Relaxed structures from a DFT study of the etch step (*GeH)(*Si)2Si(OH) + HF(g) + H2O(g) → (*GeH)(*Si)2SiF + H2O(g) + H2O(g) (HF replacing OH, with H2O as the proton's relay) on Si0.5Ge0.5(100), with OH on each dimer's Si and H on its Ge, on alternate sides of the row

They can include metastable forms, forms that only their symmetry keeps from distorting, and reference structures, such as a clean host or a free molecule. Many lattices were held, and may come from another functional. Learned potentials proposed many of the starting structures, and made any amorphous part.

A slab (1 F, 28 Ge, 27 H, 5 O and 28 Si atoms), relaxed in r2SCAN+rVV10 with the first 32 atoms held:
89
Lattice="11.0667 0 0 0 11.0667 0 0 0 27.5" pbc="T T F"
H 3.598 0.842 6.015
H 9.121 0.841 6.005
H 4.704 1.916 6.021
H 10.257 1.954 6.036
H 0.807 3.582 6.037
H 6.372 3.599 6.017
H 1.93 4.685 6.029
H 7.483 4.721 6.046
H 9.133 6.326 6.044
H 3.584 6.371 6
H 4.724 7.489 6.036
H 10.237 7.505 6.044
H 0.831 9.102 6.049
H 6.342 9.119 6.042
H 1.928 10.234 6.017
H 7.467 10.225 6.018
Ge 2.767 0 6.959
Ge 8.3 0 6.959
Si 0 2.767 6.959
Ge 5.533 2.767 6.959
Ge 2.767 5.533 6.959
Si 8.3 5.533 6.959
Si 0 8.3 6.959
Si 5.533 8.3 6.959
Si 1.383 1.383 8.343
Ge 6.917 1.383 8.343
Si 4.15 4.15 8.343
Ge 9.683 4.15 8.343
Si 1.383 6.917 8.343
Si 6.917 6.917 8.343
Ge 4.15 9.683 8.343
Ge 9.683 9.683 8.343
Si 2.716 2.81 9.672
Si 0.05 5.51 9.705
Ge 5.539 5.528 9.721
Ge 2.756 8.278 9.747
Si 8.256 8.306 9.685
Si 5.545 11.053 9.718
Ge 0.003 0.043 9.767
Ge 8.339 2.737 9.797
Ge 4.104 1.389 10.992
Ge 9.661 6.902 10.987
Si 1.347 4.108 11.136
Si 6.939 4.165 11.07
Si 1.401 9.7 11.073
Si 9.728 1.395 11.245
Ge 4.165 6.907 11.22
Ge 6.92 9.685 11.165
Si 2.756 0 12.384
Ge 5.529 2.779 12.372
Si 8.28 5.548 12.371
Ge 11.051 8.319 12.377
Si 0.036 2.748 12.617
Ge 2.717 5.468 12.595
Si 5.554 8.311 12.612
Ge 8.358 11.063 12.657
Si 6.981 6.864 13.836
Si 4.113 9.764 13.806
Si 1.444 1.267 13.888
Ge 6.855 1.467 13.938
Ge 4.202 4.077 13.95
Ge 9.624 4.235 13.873
Ge 1.301 6.957 13.92
Si 9.793 9.608 13.938
Si 5.039 0.436 15.08
Si 6.006 5.145 15.107
Ge 8.808 7.769 15.123
Ge 2.309 8.846 15.081
Si 0.526 10.54 15.139
Ge 3.278 2.156 15.17
Ge 7.721 3.395 15.176
Si 10.555 6.031 15.155
F 9.75 1.376 15.558
H 9.18 0.906 16.219
H 2.729 8.507 16.544
H 2.894 2.492 16.633
O 5.609 5.734 16.612
H 8.376 8.145 16.569
O 5.604 11.006 16.592
H 8.064 3.112 16.659
O 11.037 5.616 16.687
O 0.227 10.724 16.775
H 7.391 0.012 16.945
H 5.073 10.338 17.041
O 8.344 0.126 17.146
H 5.019 5.187 17.139
H 10.485 4.98 17.152
H 8.734 10.31 17.174
H 0.833 10.22 17.327

A slab (1 F, 28 Ge, 27 H, 5 O and 28 Si atoms), relaxed in r2SCAN+rVV10 with the first 32 atoms held:
89
Lattice="11.0667 0 0 0 11.0667 0 0 0 27.5" pbc="T T F"
H 3.598 0.842 6.015
H 9.121 0.841 6.005
H 4.704 1.916 6.021
H 10.257 1.954 6.036
H 0.807 3.582 6.037
H 6.372 3.599 6.017
H 1.93 4.685 6.029
H 7.483 4.721 6.046
H 9.133 6.326 6.044
H 3.584 6.371 6
H 4.724 7.489 6.036
H 10.237 7.505 6.044
H 0.831 9.102 6.049
H 6.342 9.119 6.042
H 1.928 10.234 6.017
H 7.467 10.225 6.018
Ge 2.767 0 6.959
Ge 8.3 0 6.959
Si 0 2.767 6.959
Ge 5.533 2.767 6.959
Ge 2.767 5.533 6.959
Si 8.3 5.533 6.959
Si 0 8.3 6.959
Si 5.533 8.3 6.959
Si 1.383 1.383 8.343
Ge 6.917 1.383 8.343
Si 4.15 4.15 8.343
Ge 9.683 4.15 8.343
Si 1.383 6.917 8.343
Si 6.917 6.917 8.343
Ge 4.15 9.683 8.343
Ge 9.683 9.683 8.343
Si 2.715 2.813 9.673
Si 0.05 5.513 9.703
Ge 5.537 5.533 9.721
Ge 2.757 8.279 9.75
Si 8.256 8.301 9.685
Si 5.531 11.057 9.72
Ge 0.01 0.037 9.767
Ge 8.343 2.734 9.794
Ge 4.083 1.384 11.007
Ge 9.667 6.904 10.993
Si 1.361 4.129 11.135
Si 6.944 4.169 11.059
Si 1.403 9.697 11.082
Si 9.739 1.396 11.236
Ge 4.161 6.906 11.227
Ge 6.895 9.666 11.151
Ge 5.524 2.793 12.353
Si 8.284 5.544 12.37
Ge 0.016 8.29 12.388
Si 2.745 11.056 12.416
Si 0.062 2.76 12.596
Ge 2.714 5.489 12.627
Si 5.535 8.308 12.631
Ge 8.355 11.032 12.601
Si 6.971 6.844 13.84
Si 4.076 9.736 13.85
Si 1.431 1.281 13.908
Ge 6.873 1.455 13.87
Ge 9.656 4.237 13.859
Si 9.791 9.593 13.889
Ge 4.22 4.083 13.961
Ge 1.335 7.001 13.994
Si 5.056 0.443 15.018
Ge 7.771 3.341 15.144
Si 6.055 5.1 15.126
Ge 8.803 7.771 15.091
Ge 2.177 9.002 15.134
Ge 3.295 2.156 15.167
Si 10.544 6.044 15.169
Si 0.195 10.829 15.251
F 9.927 0.961 15.578
H 8.918 0.405 16.368
H 8.382 8.181 16.548
O 5.721 11.05 16.538
H 2.948 2.477 16.646
H 8.14 2.972 16.605
H 2.698 8.566 16.555
O 5.723 5.668 16.654
H 7.241 11.018 16.735
O 10.789 5.663 16.766
H 8.479 9.964 16.834
O 0.209 10.643 16.919
H 0.008 4.764 16.957
O 8.243 10.91 16.953
H 5.198 10.421 17.051
H 5.277 5.056 17.247
H 0.841 9.984 17.221

A slab (1 F, 28 Ge, 27 H, 5 O and 28 Si atoms), relaxed in r2SCAN+rVV10 with the first 32 atoms held:
89
Lattice="11.0667 0 0 0 11.0667 0 0 0 27.5" pbc="T T F"
H 3.598 0.842 6.015
H 9.121 0.841 6.005
H 4.704 1.916 6.021
H 10.257 1.954 6.036
H 0.807 3.582 6.037
H 6.372 3.599 6.017
H 1.93 4.685 6.029
H 7.483 4.721 6.046
H 9.133 6.326 6.044
H 3.584 6.371 6
H 4.724 7.489 6.036
H 10.237 7.505 6.044
H 0.831 9.102 6.049
H 6.342 9.119 6.042
H 1.928 10.234 6.017
H 7.467 10.225 6.018
Ge 2.767 0 6.959
Ge 8.3 0 6.959
Si 0 2.767 6.959
Ge 5.533 2.767 6.959
Ge 2.767 5.533 6.959
Si 8.3 5.533 6.959
Si 0 8.3 6.959
Si 5.533 8.3 6.959
Si 1.383 1.383 8.343
Ge 6.917 1.383 8.343
Si 4.15 4.15 8.343
Ge 9.683 4.15 8.343
Si 1.383 6.917 8.343
Si 6.917 6.917 8.343
Ge 4.15 9.683 8.343
Ge 9.683 9.683 8.343
Si 2.718 2.815 9.674
Si 0.048 5.523 9.707
Ge 5.534 5.531 9.725
Ge 2.75 8.277 9.746
Si 8.257 8.302 9.693
Si 5.549 11.05 9.716
Ge 0.004 0.04 9.765
Ge 8.337 2.733 9.789
Ge 4.115 1.391 10.983
Ge 9.668 6.911 11.009
Si 1.361 4.137 11.133
Si 6.939 4.156 11.062
Si 1.394 9.693 11.074
Si 9.722 1.393 11.233
Ge 4.152 6.912 11.222
Ge 6.904 9.668 11.172
Ge 5.531 2.779 12.375
Si 8.283 5.529 12.362
Ge 11.041 8.344 12.418
Si 2.777 11.051 12.357
Si 0.042 2.767 12.571
Ge 2.714 5.497 12.632
Si 5.527 8.298 12.63
Ge 8.349 11.052 12.642
Si 1.456 1.288 13.799
Si 6.968 6.828 13.815
Si 4.085 9.761 13.838
Ge 6.845 1.436 13.929
Ge 9.654 4.234 13.872
Ge 4.212 4.078 13.965
Ge 1.287 6.991 13.981
Si 9.747 9.623 13.984
Si 5.03 0.433 15.102
Ge 3.26 2.15 15.143
Si 6.055 5.097 15.122
Ge 8.736 7.776 15.125
Si 0.51 10.621 15.083
Ge 7.772 3.329 15.156
Si 10.486 6.078 15.172
Ge 2.266 8.904 15.164
F 0.184 0.207 16.53
H 8.227 8.053 16.55
H 2.825 2.483 16.594
H 8.167 2.98 16.616
O 5.716 5.676 16.641
H 2.702 8.598 16.614
O 5.576 11.046 16.622
O 10.732 5.759 16.791
O 8.517 10.691 16.933
H 7.558 10.845 16.931
H 8.925 0.489 17.044
H 0.321 5.091 17.016
H 4.997 10.462 17.123
H 5.388 5.038 17.283
O 10.85 8.711 17.396
H 10.038 9.233 17.488
H 10.607 7.799 17.596

A slab (1 F, 28 Ge, 27 H, 5 O and 28 Si atoms), relaxed in r2SCAN+rVV10 with the first 32 atoms held:
89
Lattice="11.0667 0 0 0 11.0667 0 0 0 27.5" pbc="T T F"
H 3.598 0.842 6.015
H 9.121 0.841 6.005
H 4.704 1.916 6.021
H 10.257 1.954 6.036
H 0.807 3.582 6.037
H 6.372 3.599 6.017
H 1.93 4.685 6.029
H 7.483 4.721 6.046
H 9.133 6.326 6.044
H 3.584 6.371 6
H 4.724 7.489 6.036
H 10.237 7.505 6.044
H 0.831 9.102 6.049
H 6.342 9.119 6.042
H 1.928 10.234 6.017
H 7.467 10.225 6.018
Ge 2.767 0 6.959
Ge 8.3 0 6.959
Si 0 2.767 6.959
Ge 5.533 2.767 6.959
Ge 2.767 5.533 6.959
Si 8.3 5.533 6.959
Si 0 8.3 6.959
Si 5.533 8.3 6.959
Si 1.383 1.383 8.343
Ge 6.917 1.383 8.343
Si 4.15 4.15 8.343
Ge 9.683 4.15 8.343
Si 1.383 6.917 8.343
Si 6.917 6.917 8.343
Ge 4.15 9.683 8.343
Ge 9.683 9.683 8.343
Si 2.719 2.81 9.675
Si 0.054 5.506 9.704
Ge 5.54 5.528 9.725
Ge 2.756 8.278 9.746
Si 8.257 8.301 9.685
Si 5.538 11.055 9.72
Ge 0.005 0.044 9.766
Ge 8.337 2.74 9.793
Ge 4.098 1.389 11.005
Ge 9.662 6.89 10.982
Si 1.363 4.118 11.142
Si 6.942 4.161 11.075
Si 1.401 9.701 11.07
Si 9.731 1.407 11.235
Ge 4.16 6.909 11.222
Ge 6.904 9.672 11.158
Ge 5.526 2.783 12.382
Si 8.288 5.539 12.377
Ge 11.057 8.305 12.36
Si 2.746 11.063 12.396
Si 0.047 2.758 12.612
Ge 2.721 5.483 12.62
Si 5.537 8.307 12.622
Ge 8.347 11.065 12.616
Si 6.974 6.851 13.829
Si 4.099 9.768 13.827
Si 1.439 1.279 13.904
Ge 6.852 1.442 13.927
Ge 9.66 4.25 13.892
Ge 1.285 6.968 13.943
Si 9.767 9.604 13.881
Ge 4.203 4.072 13.976
Si 5.045 0.431 15.105
Ge 7.755 3.364 15.145
Si 6.026 5.114 15.122
Ge 8.775 7.802 15.105
Ge 2.297 8.854 15.116
Si 0.49 10.519 15.097
Ge 3.281 2.152 15.196
Si 10.516 6.076 15.195
H 8.328 8.195 16.535
H 8.128 3.059 16.627
H 2.709 8.534 16.572
O 5.642 11.017 16.6
H 2.887 2.492 16.65
O 5.56 5.548 16.652
O 0.042 10.683 16.708
O 10.831 5.647 16.752
H 10.164 10.956 16.837
H 7.656 10.985 16.887
O 8.538 0.317 16.956
H 8.374 1.269 16.966
H 6.22 5.976 17.205
H 5.028 10.557 17.182
H 11.022 6.408 17.322
H 0.085 9.27 17.394
F 0.085 8.355 17.715

A slab (1 F, 28 Ge, 27 H, 5 O and 28 Si atoms), relaxed in r2SCAN+rVV10 with the first 32 atoms held:
89
Lattice="11.0667 0 0 0 11.0667 0 0 0 27.5" pbc="T T F"
H 3.598 0.842 6.015
H 9.121 0.841 6.005
H 4.704 1.916 6.021
H 10.257 1.954 6.036
H 0.807 3.582 6.037
H 6.372 3.599 6.017
H 1.93 4.685 6.029
H 7.483 4.721 6.046
H 9.133 6.326 6.044
H 3.584 6.371 6
H 4.724 7.489 6.036
H 10.237 7.505 6.044
H 0.831 9.102 6.049
H 6.342 9.119 6.042
H 1.928 10.234 6.017
H 7.467 10.225 6.018
Ge 2.767 0 6.959
Ge 8.3 0 6.959
Si 0 2.767 6.959
Ge 5.533 2.767 6.959
Ge 2.767 5.533 6.959
Si 8.3 5.533 6.959
Si 0 8.3 6.959
Si 5.533 8.3 6.959
Si 1.383 1.383 8.343
Ge 6.917 1.383 8.343
Si 4.15 4.15 8.343
Ge 9.683 4.15 8.343
Si 1.383 6.917 8.343
Si 6.917 6.917 8.343
Ge 4.15 9.683 8.343
Ge 9.683 9.683 8.343
Si 2.72 2.812 9.674
Si 0.052 5.517 9.706
Ge 5.535 5.529 9.725
Ge 2.752 8.277 9.747
Si 8.256 8.302 9.689
Si 5.546 11.052 9.717
Ge 0.003 0.041 9.766
Ge 8.335 2.736 9.789
Ge 4.11 1.388 10.992
Ge 9.666 6.905 10.997
Si 1.366 4.131 11.135
Si 6.937 4.156 11.067
Si 1.394 9.695 11.074
Si 9.722 1.399 11.233
Ge 4.157 6.911 11.224
Ge 6.904 9.669 11.167
Ge 5.526 2.782 12.384
Si 8.284 5.533 12.362
Ge 11.047 8.326 12.4
Si 2.765 11.055 12.369
Si 0.044 2.765 12.579
Ge 2.722 5.49 12.63
Si 5.533 8.301 12.631
Ge 8.347 11.055 12.634
Si 1.454 1.292 13.828
Si 6.976 6.833 13.822
Si 4.082 9.757 13.834
Ge 6.842 1.432 13.935
Ge 9.645 4.23 13.865
Si 9.77 9.627 13.949
Ge 4.209 4.076 13.981
Ge 1.284 6.973 13.967
Si 5.007 0.439 15.096
Si 6.046 5.096 15.131
Ge 8.765 7.784 15.112
Ge 2.254 8.89 15.133
Si 0.5 10.632 15.113
Ge 3.253 2.16 15.171
Ge 7.772 3.335 15.162
Si 10.5 6.046 15.171
H 8.279 8.102 16.545
O 0.184 0.13 16.627
H 2.84 2.479 16.623
H 8.182 2.988 16.619
H 2.677 8.568 16.592
O 5.533 11.039 16.628
O 5.584 5.548 16.658
O 10.789 5.526 16.715
H 8.557 0.792 17.096
H 6.244 5.999 17.195
H 4.869 10.638 17.2
H 7.23 11.04 17.214
H 10.902 10.538 17.261
H 10.983 6.199 17.375
O 8.139 0.06 17.566
H 9.096 10.055 17.912
F 9.863 9.472 18.121

A slab (1 F, 28 Ge, 27 H, 5 O and 28 Si atoms), relaxed in r2SCAN+rVV10 with the first 32 atoms held:
89
Lattice="11.0667 0 0 0 11.0667 0 0 0 27.5" pbc="T T F"
H 3.598 0.842 6.015
H 9.121 0.841 6.005
H 4.704 1.916 6.021
H 10.257 1.954 6.036
H 0.807 3.582 6.037
H 6.372 3.599 6.017
H 1.93 4.685 6.029
H 7.483 4.721 6.046
H 9.133 6.326 6.044
H 3.584 6.371 6
H 4.724 7.489 6.036
H 10.237 7.505 6.044
H 0.831 9.102 6.049
H 6.342 9.119 6.042
H 1.928 10.234 6.017
H 7.467 10.225 6.018
Ge 2.767 0 6.959
Ge 8.3 0 6.959
Si 0 2.767 6.959
Ge 5.533 2.767 6.959
Ge 2.767 5.533 6.959
Si 8.3 5.533 6.959
Si 0 8.3 6.959
Si 5.533 8.3 6.959
Si 1.383 1.383 8.343
Ge 6.917 1.383 8.343
Si 4.15 4.15 8.343
Ge 9.683 4.15 8.343
Si 1.383 6.917 8.343
Si 6.917 6.917 8.343
Ge 4.15 9.683 8.343
Ge 9.683 9.683 8.343
Si 2.722 2.81 9.671
Si 0.05 5.52 9.706
Ge 5.537 5.529 9.725
Ge 2.753 8.275 9.747
Si 8.255 8.303 9.689
Si 5.551 11.049 9.717
Ge 0.001 0.041 9.766
Ge 8.332 2.737 9.791
Ge 4.118 1.392 10.986
Ge 9.663 6.908 11
Si 1.366 4.132 11.128
Si 6.934 4.157 11.072
Si 1.394 9.694 11.072
Si 9.714 1.391 11.233
Ge 4.164 6.913 11.225
Ge 6.908 9.669 11.173
Ge 5.532 2.774 12.389
Si 8.283 5.534 12.366
Ge 11.041 8.335 12.405
Si 2.784 11.044 12.354
Si 0.035 2.766 12.562
Ge 2.724 5.489 12.62
Si 5.539 8.303 12.638
Ge 8.335 11.064 12.654
Si 1.466 1.3 13.785
Si 6.981 6.833 13.834
Si 4.1 9.771 13.84
Ge 9.641 4.222 13.863
Ge 6.817 1.419 13.959
Ge 4.207 4.078 13.975
Ge 1.286 6.971 13.951
Si 9.75 9.621 13.969
Si 0.537 10.603 15.032
Si 6.042 5.095 15.137
Ge 8.783 7.759 15.138
Ge 2.282 8.871 15.117
Si 4.996 0.428 15.168
Ge 3.252 2.153 15.155
Ge 7.765 3.326 15.16
Si 10.523 6.024 15.164
O 0.19 0.064 16.618
H 2.77 2.481 16.592
H 8.186 2.988 16.619
H 8.318 8.073 16.579
H 2.647 8.576 16.591
O 10.845 5.477 16.695
O 5.572 5.551 16.659
O 5.338 11.061 16.709
H 6.299 10.97 16.909
O 8.012 10.982 16.895
H 0.834 0.683 16.985
H 8.366 0.804 17.022
H 6.147 6.16 17.132
H 0.051 6.132 17.345
H 8.578 10.397 17.429
H 10.603 10.176 17.603
F 10.049 9.585 18.137

A slab (1 F, 28 Ge, 27 H, 5 O and 28 Si atoms), relaxed in r2SCAN+rVV10 with the first 32 atoms held:
89
Lattice="11.0667 0 0 0 11.0667 0 0 0 27.5" pbc="T T F"
H 3.598 0.842 6.015
H 9.121 0.841 6.005
H 4.704 1.916 6.021
H 10.257 1.954 6.036
H 0.807 3.582 6.037
H 6.372 3.599 6.017
H 1.93 4.685 6.029
H 7.483 4.721 6.046
H 9.133 6.326 6.044
H 3.584 6.371 6
H 4.724 7.489 6.036
H 10.237 7.505 6.044
H 0.831 9.102 6.049
H 6.342 9.119 6.042
H 1.928 10.234 6.017
H 7.467 10.225 6.018
Ge 2.767 0 6.959
Ge 8.3 0 6.959
Si 0 2.767 6.959
Ge 5.533 2.767 6.959
Ge 2.767 5.533 6.959
Si 8.3 5.533 6.959
Si 0 8.3 6.959
Si 5.533 8.3 6.959
Si 1.383 1.383 8.343
Ge 6.917 1.383 8.343
Si 4.15 4.15 8.343
Ge 9.683 4.15 8.343
Si 1.383 6.917 8.343
Si 6.917 6.917 8.343
Ge 4.15 9.683 8.343
Ge 9.683 9.683 8.343
Si 2.717 2.811 9.672
Si 0.049 5.515 9.703
Ge 5.532 5.535 9.722
Ge 2.756 8.278 9.75
Si 8.256 8.304 9.687
Si 5.545 11.051 9.715
Ge 0.009 0.035 9.768
Ge 8.338 2.737 9.793
Ge 4.105 1.384 10.987
Ge 9.665 6.905 10.991
Si 1.356 4.125 11.131
Si 6.937 4.168 11.061
Si 1.404 9.694 11.084
Si 9.728 1.39 11.232
Ge 4.161 6.915 11.231
Ge 6.906 9.673 11.166
Ge 5.525 2.784 12.358
Si 8.274 5.55 12.363
Ge 11.057 8.31 12.395
Si 2.773 11.057 12.388
Si 0.039 2.755 12.585
Ge 2.709 5.487 12.613
Si 5.542 8.314 12.638
Ge 8.355 11.049 12.636
Ge 9.628 4.23 13.846
Si 6.992 6.868 13.843
Si 1.455 1.289 13.852
Ge 6.849 1.452 13.905
Ge 4.203 4.081 13.945
Si 9.78 9.603 13.94
Si 4.1 9.766 13.857
Ge 1.287 6.958 13.97
Si 5.06 0.451 15.105
Ge 7.721 3.375 15.13
Si 6.021 5.135 15.093
Ge 2.274 8.866 15.137
Si 0.512 10.584 15.107
Ge 3.281 2.162 15.167
Si 10.533 5.989 15.189
Ge 8.812 7.763 15.154
O 5.706 0.054 16.603
H 2.868 2.51 16.619
H 8.021 3.108 16.619
O 5.668 5.688 16.617
H 8.359 8.152 16.581
H 2.682 8.544 16.596
O 10.924 5.477 16.707
O 0.135 10.957 16.678
H 0.109 0.834 16.912
H 10.655 4.583 16.958
H 7.65 0.493 17.16
H 5.171 5.094 17.189
H 5.18 10.546 17.17
H 9.082 10.92 17.221
F 10.288 2.363 17.305
H 9.49 1.79 17.381
O 8.547 0.604 17.519

A slab (1 F, 28 Ge, 23 H, 3 O and 28 Si atoms), relaxed in r2SCAN+rVV10 with the first 32 atoms held:
83
Lattice="11.0667 0 0 0 11.0667 0 0 0 27.5" pbc="T T F"
H 3.598 0.842 6.015
H 9.121 0.841 6.005
H 4.704 1.916 6.021
H 10.257 1.954 6.036
H 0.807 3.582 6.037
H 6.372 3.599 6.017
H 1.93 4.685 6.029
H 7.483 4.721 6.046
H 9.133 6.326 6.044
H 3.584 6.371 6
H 4.724 7.489 6.036
H 10.237 7.505 6.044
H 0.831 9.102 6.049
H 6.342 9.119 6.042
H 1.928 10.234 6.017
H 7.467 10.225 6.018
Ge 2.767 0 6.959
Ge 8.3 0 6.959
Si 0 2.767 6.959
Ge 5.533 2.767 6.959
Ge 2.767 5.533 6.959
Si 8.3 5.533 6.959
Si 0 8.3 6.959
Si 5.533 8.3 6.959
Si 1.383 1.383 8.343
Ge 6.917 1.383 8.343
Si 4.15 4.15 8.343
Ge 9.683 4.15 8.343
Si 1.383 6.917 8.343
Si 6.917 6.917 8.343
Ge 4.15 9.683 8.343
Ge 9.683 9.683 8.343
Si 2.722 2.81 9.672
Si 0.051 5.516 9.704
Ge 5.538 5.528 9.725
Ge 2.756 8.276 9.746
Si 8.256 8.303 9.689
Si 5.548 11.049 9.718
Ge 0 0.042 9.765
Ge 8.333 2.738 9.791
Ge 4.116 1.391 10.99
Ge 9.663 6.902 10.996
Si 1.364 4.128 11.129
Si 6.938 4.159 11.075
Si 1.398 9.697 11.068
Si 9.715 1.394 11.233
Ge 4.164 6.912 11.225
Ge 6.905 9.667 11.171
Ge 5.537 2.772 12.389
Si 8.279 5.541 12.373
Ge 11.055 8.321 12.388
Si 2.769 11.055 12.363
Si 0.033 2.767 12.57
Ge 2.727 5.484 12.616
Si 5.539 8.3 12.642
Ge 8.338 11.057 12.643
Si 1.45 1.298 13.813
Si 4.091 9.769 13.834
Ge 9.643 4.233 13.866
Si 6.986 6.845 13.854
Si 9.761 9.605 13.935
Ge 6.836 1.429 13.959
Ge 4.22 4.083 13.969
Ge 1.291 6.964 13.952
Si 5.009 0.433 15.133
Ge 3.256 2.161 15.146
Si 6.066 5.095 15.139
Ge 2.275 8.871 15.122
Si 0.515 10.589 15.05
Ge 7.778 3.323 15.174
Si 10.513 6.05 15.177
Ge 8.784 7.783 15.155
H 2.814 2.504 16.592
H 8.186 2.985 16.627
H 8.353 8.157 16.586
H 2.67 8.566 16.588
F 0.17 11.048 16.561
O 5.726 5.669 16.658
O 5.485 11.064 16.659
O 10.799 5.679 16.766
H 0.329 4.947 16.95
H 4.916 10.453 17.138
H 5.485 5.022 17.327
